LDA run on α-cristobalite SiO2 (space group P41212), (001) surface, 7.0 Å film finished: surface energy = 2.34 J m-2 [measured: SiO2 (amorphous): mean surface energy 0.259 J/m² (296 K, heat of solution)]